compound & space group & experiment & method & formation energy per atom [eV/atom] \\
\hline
FeSbTe & Pmn2$_{1}$ & - & r2SCAN & 0.0 \\
CdS & R3m & CdS (P63mc): formation enthalpy = -144 kJ/mol (298 K) & r2SCAN+rVV10 & -0.8 \\
PtNiHfMg & F$\bar{4}$3m & - & r2SCAN & -0.7 \\
Ni$_{6}$Mg$_{2}$C & P4/mmm & - & r2SCAN & -0.1 \\
UThO$_{4}$ & R$\bar{3}$m & - & r2SCAN+U & -4.0 \\
PtRhMg$_{6}$ & I4/mmm & - & r2SCAN & -0.4 \\
VBa$_{2}$I$_{6}$ & P2$_{1}$/c & - & r2SCAN+U+rVV10 & -1.6 \\
CoK$_{2}$Cl$_{2}$F$_{2}$ & C2/m & - & r2SCAN+U & -2.3 \\
Al$_{2}$Ni$_{3}$ & P4/mmm & - & r2SCAN & -0.5 \\
Li$_{2}$Na$_{3}$IO$_{6}$ & C2/m & - & r2SCAN & -1.5 \\
UY$_{3}$K$_{4}$S$_{8}$ & R$\bar{3}$m & - & r2SCAN+rVV10 & -2.1 \\
Be$_{4}$K$_{10}$O$_{9}$ & P$\bar{1}$ & - & r2SCAN & -1.9 \\